DFT results

| formula | symmetry | system | functional | E_rel (reference: P1 ordering, 50% unlike pairs) [meV/atom] |
|---|---|---|---|---|
| InGa3Al2As2Sb4 | P1 | P1 order with 43% unlike pairs | HSE06 hybrid DFT | 6.870 |